At the r2SCAN+rVV10 level, GeP₂S₆ (space group R3) shows a lattice vibrational free energy at 50 K of 50 meV per atom, a lattice vibrational free energy at 100 K of 48 meV per atom, a lattice vibrational free energy at 200 K of 34 meV per atom, a lattice vibrational free energy at 298 K of 12 meV per atom, a lattice vibrational free energy at 600 K of -95 meV per atom and a lattice vibrational free energy at 1000 K of -294 meV per atom.